Calculated properties

Within DFT (r2SCAN), a neutral Bi antisite on the Te site (Bi_Te) (site 2 of 2) in Sc₈Bi₃AsTe₄ (R3̄m, rhombohedral) (supercell of 32 atoms) is found to have a N(E) within ~0.4 eV of EF of 0.504 states/eV per atom. Within r2SCAN+rVV10, Zn₂CuAg₁₂ (Immm, orthorhombic) is found to have a N(E) within ~0.4 eV of EF of 0.267 states/eV per atom. La₂Pt₆PdB (R3̄m, rhombohedral) was studied in r2SCAN+SOC, where its N(E) within ~0.4 eV of EF equals 0.524 states/eV per atom. Within vdW-DF3-opt2, Ta₂CoAl₃ (R3̄m, rhombohedral) is found to have a N(E) within ~0.4 eV of EF of 0.765 states/eV per atom. Within hybrid DFT (HSE06), a neutral Ga monovacancy (V_Ga) (5-fold site) in LaRhGa₆ (P4/mmm, tetragonal) (supercell of 32 atoms) is found to have a N(E) within ~0.4 eV of EF of 0.296 states/eV per atom. Within DFT (LDA), an As-for-Ge substitution (As_Ge) in L12 Ni₃Ge (12.5% As-doped) (remark: doubtful: the average over energy may be far from the value at the Fermi level itself, and can even change the other way) is found to have a N(E) within ~0.4 eV of EF of 0.649 states/eV per atom. CaRhBi2 (P4/nmm) was studied in HISS, where its N(E) within ~0.4 eV of EF equals 0.471 states/eV per atom. Mn₂Fe₂Pd₃Ni (F222, orthorhombic) was studied in DFT (r2SCAN), where its N(E) within ~0.4 eV of EF equals 0.655 states/eV per atom, its spin polarization ratio near the Fermi energy equals -61.19 % and its largest local spin magnetic moment μ_spin equals 4.047 μB.